crystal, space group, functional, net spin moment [μB per atom]
Cu2CdSnO4, No. 164, r²SCAN, 0.08
WReS4, No. 187, rev-vdW-DF2, 0.08